DFT results

Formula & Case & Theory & Remark & Result \\
\hline
Si-doped GaAlAs$_{2}$ (P-4m2, 6.25% of Ga sites substituted, 6.8×10²⁰ cm⁻³) & ordered alloy, periodic array of neutral dopants, at the undoped r2SCAN lattice, no spin-orbit coupling & HSE06 on r²SCAN geometries & this method missed its lab check & m*$_{opt}$ ∥ c (undoped host, rigid bands, same n) 0.368 m0; optical effective mass for E ⊥ c (pure host, rigid bands, equal electron count) 0.307 m0 \\
P63mc InN containing 2.0×10²¹ cm⁻³ of Ge_In substitutional defects (6.25% of In sites) & periodic array of neutral dopants, at the undoped r2SCAN lattice, no spin-orbit coupling & DFT-r2SCAN & the same calculation in HSE06 missed its lab check & m*$_{opt}$ ∥ c (undoped host, rigid bands, same n) 0.549 m0; optical effective mass for E ⊥ c (pure host, rigid bands, equal electron count) 0.590 m0 \\
P63mc GaN containing 1.2×10²¹ cm⁻³ of Ti_Ga substitutional defects (2.78% of Ga sites) & periodic array of neutral dopants, at the undoped r2SCAN lattice, site symmetry m, no spin-orbit coupling & LAK on r²SCAN geometries & the same calculation in HSE06 missed its lab check; another form is close in energy, and other methods may prefer it; dopant states pin the Fermi level, so the carrier count is an estimate & m*$_{opt}$ ∥ c (undoped host, rigid bands, same n) 0.233 m0; optical effective mass for E ⊥ c (pure host, rigid bands, equal electron count) 0.259 m0 \\
2H-MoTe$_{2}$:Ta (P63/mmc, [Ta] = 2.6×10²⁰ cm⁻³, 2% of Mo sites) & bulk layered crystal, periodic array of neutral dopants, at the undoped r2SCAN+rVV10 lattice, no spin-orbit coupling & r²SCAN on r²SCAN+rVV10 geometries & the same calculation in HSE06 missed its lab check & conductivity effective mass along c for the undoped host with rigid bands at the same hole concentration 1.85 m0; conductivity effective mass perpendicular to c for the undoped host with rigid bands at the same hole concentration 1.14 m0 \\
2H-MoSe$_{2}$:Cl (P63/mmc, [Cl] = 5.0×10²⁰ cm⁻³, 1.56% of Se sites) & bulk layered crystal, periodic array of neutral dopants, at the undoped r2SCAN+rVV10 lattice, site symmetry 3m, no spin-orbit coupling & r²SCAN on r²SCAN+rVV10 geometries & the same calculation in HSE06 missed its lab check; another form is close in energy, and other methods may prefer it & m*$_{opt}$ ∥ c (undoped host, rigid bands, same n) 0.609 m0; optical effective mass for E ⊥ c (pure host, rigid bands, equal electron count) 0.703 m0 \\
α-Ga$_{2}$O$_{3}$ (R-3c) doped with F on 4.17% of the O sites (2.6×10²¹ cm⁻³) & periodic array of neutral dopants, at the undoped r2SCAN lattice, no spin-orbit coupling & DFT-r2SCAN & the same calculation in HSE06 missed its lab check & m*$_{opt}$ ∥ c (undoped host, rigid bands, same n) 0.563 m0; optical effective mass for E ⊥ c (pure host, rigid bands, equal electron count) 0.526 m0 \\
Ga-doped Si$_{3}$Ge (P-4m2, 1.56% of Ge sites substituted, 1.9×10²⁰ cm⁻³) & ordered alloy, periodic array of neutral dopants, at the undoped r2SCAN lattice, no spin-orbit coupling & TASK on r²SCAN geometries & the same calculation in HSE06 missed its lab check & conductivity effective mass along c for the undoped host with rigid bands at the same hole concentration 0.283 m0; conductivity effective mass perpendicular to c for the undoped host with rigid bands at the same hole concentration 0.288 m0 \\
InAlP$_{2}$ (P-4m2) with 1.56% Te substitution for P (3.4×10²⁰ cm⁻³) & ordered alloy, periodic array of neutral dopants, at the undoped r2SCAN lattice, no spin-orbit coupling & DFT-r2SCAN & the same calculation in HSE06 missed its lab check & m*$_{opt}$ ∥ c (undoped host, rigid bands, same n) 0.318 m0; optical effective mass for E ⊥ c (pure host, rigid bands, equal electron count) 0.517 m0 \\
Zn2SnO4 (P4122) with Ga on 6.25% of the Zn sites (1.5×10²¹ cm⁻³) & periodic array of neutral dopants, site beside 6 O, at the undoped r2SCAN lattice, site symmetry 2, no spin-orbit coupling & DFT-r2SCAN & the same calculation in HSE06 missed its lab check; another form is close in energy, and other methods may prefer it & m*$_{opt}$ ∥ c (undoped host, rigid bands, same n) 0.465 m0; optical effective mass for E ⊥ c (pure host, rigid bands, equal electron count) 0.474 m0 \\
2H-MoTe$_{2}$:Br (P63/mmc, [Br] = 4.1×10²⁰ cm⁻³, 1.56% of Te sites) & bulk layered crystal, periodic array of neutral dopants, at the undoped r2SCAN+rVV10 lattice, site symmetry 3m, no spin-orbit coupling & r²SCAN on r²SCAN+rVV10 geometries & the same calculation in HSE06 missed its lab check; another form is close in energy, and other methods may prefer it & m*$_{opt}$ ∥ c (undoped host, rigid bands, same n) 0.562 m0; optical effective mass for E ⊥ c (pure host, rigid bands, equal electron count) 0.599 m0 \\
tantalum-doped anatase TiO$_{2}$ (I41/amd), 6.25% Ti-site substitution, 1.8×10²¹ cm⁻³ & periodic array of neutral dopants, at the undoped r2SCAN lattice, no spin-orbit coupling & TASK on r²SCAN geometries & the same calculation in HSE06 missed its lab check & m*$_{opt}$ ∥ c (undoped host, rigid bands, same n) 13.3 m0; optical effective mass for E ⊥ c (pure host, rigid bands, equal electron count) 0.774 m0 \\
Cl:CdS in the wurtzite (P6₃mc) structure at [Cl] = 5.5×10²⁰ cm⁻³, i.e. 2.78% of the S sites & periodic array of neutral dopants, at the undoped r2SCAN+rVV10 lattice, no spin-orbit coupling & DFT-r2SCAN & the same calculation in HSE06 missed its lab check & m*$_{opt}$ ∥ c (undoped host, rigid bands, same n) 0.354 m0; optical effective mass for E ⊥ c (pure host, rigid bands, equal electron count) 0.387 m0 \\
Zn2SnO4 (P4122) with W on 6.25% of the Zn sites (1.5×10²¹ cm⁻³) & periodic array of neutral dopants, site beside 6 O, at the undoped r2SCAN lattice, site symmetry 2, no spin-orbit coupling & LAK on r²SCAN geometries & the same calculation in HSE06 missed its lab check & m*$_{opt}$ ∥ c (undoped host, rigid bands, same n) 0.460 m0; optical effective mass for E ⊥ c (pure host, rigid bands, equal electron count) 0.470 m0 \\
InN (space group P6_3mc) doped with 8.9×10²⁰ cm⁻³ of Te replacing 2.78% of the N atoms & periodic array of neutral dopants, at the undoped r2SCAN lattice, no spin-orbit coupling & HSE06 on r²SCAN geometries & this method missed its lab check & m*$_{opt}$ ∥ c (undoped host, rigid bands, same n) 0.361 m0; optical effective mass for E ⊥ c (pure host, rigid bands, equal electron count) 0.396 m0 \\
P63mc InN containing 2.0×10²¹ cm⁻³ of O_N substitutional defects (6.25% of N sites) & periodic array of neutral dopants, at the undoped r2SCAN lattice, no spin-orbit coupling & TASK on r²SCAN geometries & the same calculation in HSE06 missed its lab check & m*$_{opt}$ ∥ c (undoped host, rigid bands, same n) 0.498 m0; optical effective mass for E ⊥ c (pure host, rigid bands, equal electron count) 0.539 m0 \\